First-principles data

## orthorhombic ordered Rb₀.₅Li₀.₅PmSe₂ (Cmcm)
r²SCAN+rVV10 results
hole mass (along c): 0.53 m_e
hole mass (along a): 2.1 m_e
hole mass (along b): 3.2 m_e

## monoclinic Ag₃(PF₆)Br₂ (C2/m)
DFT-r2SCAN results
hole mass (at 4° from the normal to the ab plane): 0.73 m_e
hole mass (along b): 0.98 m_e
hole mass (at 4° from a): 2.5 m_e

## InGaIrO6 (P-31c)
DFT-r2SCAN results
hole mass (in the ab plane): 2.9 m_e
hole mass (along c): 2.2 m_e

## rhombohedral HgGa₄As₄S (R3m)
DFT-r2SCAN results
hole mass (in the ab plane): 0.27 m_e
hole mass (along c): 1.2 m_e

## trigonal Na₂OsF₆ (P3̄1m)
DFT-r2SCAN results
hole mass (in the ab plane): 42 m_e

## Na2InF5 (Cmcm)
DFT-r2SCAN results
hole mass (along c): 1.3 m_e

## TlNb(PO4)2 (C2/m)
DFT-r2SCAN results
hole mass (at 12° from [10−1]): 3.1 m_e
hole mass (along b): 5.6 m_e
hole mass (at 14° from [101]): 8.9 m_e

## Mg3ZnCl8 (R-3m)
r²SCAN+rVV10 results
hole mass (in the ab plane): 3.8 m_e
hole mass (along c): 2.9 m_e

## Ag2CrO4 (I-42m)
DFT-r2SCAN results
hole mass (in the ab plane): 4.0 m_e
hole mass (along c): 1.4 m_e

## YB3O6 (Ibam)
DFT-r2SCAN results
hole mass (along c): 1.1 m_e
hole mass (along a): 5.8 m_e
hole mass (along b): 6.6 m_e

## NaLiTlF5 (C2/c)
DFT-r2SCAN results
hole mass (at 3° from a): 3.7 m_e
hole mass (along b): 18 m_e
hole mass (at 3° from the normal to the ab plane): 46 m_e

## monoclinic C₂H₁₀Cl₂N₂O (P2₁/c)
r²SCAN+rVV10 results
hole mass (along c): 2.6 m_e
hole mass (along b): 7.1 m_e

## triclinic C₁₄H₁₈N₂O₅ (P1̄)
r²SCAN+rVV10 results
hole mass (at 7° from a): 12 m_e

## orthorhombic C₇H₅N₅O₃ (Pnma)
r²SCAN+rVV10 results
hole mass (along c): 5.4 m_e
hole mass (along b): 6.9 m_e
hole mass (along a): 15 m_e

## orthorhombic CuSnIrS₄ (Imma)
DFT-r2SCAN results
hole mass (along b): 0.35 m_e
hole mass (along c): 2.3 m_e
hole mass (along a): 3.9 m_e

## Ag2PbF4 (I41/amd)
DFT-r2SCAN results
hole mass (in the ab plane): 3.7 m_e
hole mass (along c): 30 m_e

## monoclinic Na₃PdIn₂O₆ (C2/m)
DFT-r2SCAN results
hole mass (along b): 4.9 m_e
hole mass (at 14° from [101]): 9.7 m_e
hole mass (at 15° from [10−1]): 18 m_e

## NH4In(HPO3)2 (P63mc)
r²SCAN+rVV10 results
hole mass (in the ab plane): 1.6 m_e

## trigonal Cs₃CaMg₂Br₉ (P3̄m1)
r²SCAN+rVV10 results
hole mass (in the ab plane): 1.6 m_e
hole mass (along c): 1.7 m_e

## orthorhombic CsPbBr₂Cl (Cmcm)
r²SCAN+rVV10 results
hole mass (along c): 0.61 m_e
hole mass (along a): 1.2 m_e
hole mass (along b): 1.3 m_e

## CsSmGeSe4 (P212121)
r²SCAN+rVV10 results
hole mass (along b): 0.29 m_e
hole mass (along a): 3.1 m_e
hole mass (along c): 11 m_e

## monoclinic ordered Rb₀.₅Na₀.₅SbO₂ (C2)
DFT-r2SCAN results
hole mass (at 13° from c): 1.5 m_e
hole mass (at 13° from the normal to the bc plane): 7.2 m_e
hole mass (along b): 7.7 m_e

## trigonal CsNaPbCl₆ (P312)
r²SCAN+rVV10 results
hole mass (in the ab plane): 33 m_e
hole mass (along c): 24 m_e

## MgZnSeS (P3m1)
DFT-r2SCAN results
hole mass (in the ab plane): 1.2 m_e
hole mass (along c): 3.9 m_e

## monoclinic NaAcI₄ (C2/m)
r²SCAN+rVV10 results
hole mass (at 6° from a): 0.64 m_e
hole mass (at 6° from the normal to the ab plane): 4.3 m_e
hole mass (along b): 6.6 m_e

## monoclinic LaCoF₇ (P2₁/c)
r²SCAN+U results
hole mass (at 5° from the normal to the ab plane): 14 m_e
hole mass (at 5° from a): 23 m_e
hole mass (along b): 31 m_e

## orthorhombic LaNdAl₂O₆ (Imm2)
DFT-r2SCAN results
hole mass (along a): 1.7 m_e
hole mass (along b): 1.8 m_e
hole mass (along c): 2.0 m_e

## orthorhombic Rb₂FeF₅ (Pnma)
r²SCAN+U results
hole mass (along b): 25 m_e

## β-quartz germanium(IV) oxide (P6₂22)
DFT-r2SCAN results
hole mass (in the ab plane): 10 m_e
hole mass (along c): 3.7 m_e

## V4O5F7 (P1)
r²SCAN+U results
hole mass (along [110]): 7.9 m_e

## monoclinic CuCd₃Cl₈ (C2/m)
r²SCAN+rVV10 results
hole mass (along b): 2.0 m_e
hole mass (along c): 2.2 m_e

## åkermanite-type Sr₂CuSi₂O₇
DFT-r2SCAN results
hole mass (in the ab plane): 8.8 m_e